Calculated properties

compound; system; theory; remark; result
InGaZnO4 (amorphous); "In atom (bonded to 6 O; 3.28 Å from the defect) at interstitial H (charge -1; as a hydroxyl; nearest metals Ga at 2.5 Å, Ga at 2.5 Å, Zn at 2.6 Å, Zn at 3.0 Å and In at 3.3 Å)"; r2SCAN meta-GGA; "such values missed their lab check, which had only other elements; a learned potential made the glass; it may ionize in a larger cell; metals trap two of the electrons, and in HSE06 such forms are almost never as stable as charge +1; includes a lasting rearrangement of the glass"; "¹¹⁵In C_Q -207 MHz; asymmetry parameter of the nuclear quadrupole interaction 0.14"
a-InGaZnO (In:Ga:Zn = 10:1:1); In atom (bonded to 6 O at 2.05 to 2.27 Å), melt-quench model no. 2, without defects; HSE06 on r2SCAN geometries; "such values missed their lab check, which had only other elements; a learned potential made the glass"; ¹¹⁵In C_Q 110 MHz
a-InGaZnO (In:Ga:Zn = 5:1:6); "In atom (bonded to 5 O; 3.80 Å from the defect) at an O vacancy holding one H (charge -1; as H on metal; the missing O was bonded to 2 In and 2 Zn; nearest metals Zn at 1.9 Å, In at 2.1 Å, In at 2.1 Å, Zn at 2.5 Å and In at 3.2 Å)"; r2SCAN meta-GGA; "such values missed their lab check, which had only other elements; a learned potential made the glass; it may ionize in a larger cell; metals trap two of the electrons, and in HSE06 such forms are almost never as stable as charge +1"; "¹¹⁵In C_Q -301 MHz; asymmetry parameter of the nuclear quadrupole interaction 0.63"
a-InGaZnO (In:Ga:Zn = 3:1:2); "In atom (bonded to 6 O; 2.79 Å from the defect) at an O vacancy holding one H (charge -1; as H on metal; the missing O was bonded to 3 In and 1 Zn; nearest metals In at 1.7 Å, In at 2.1 Å, In at 2.5 Å, In at 2.7 Å and Zn at 3.7 Å)"; HSE06 on r2SCAN geometries; "such values missed their lab check, which had only other elements; a learned potential made the glass; it may ionize in a larger cell; metals trap two of the electrons, and in HSE06 such forms are almost never as stable as charge +1"; ¹¹⁵In C_Q -183 MHz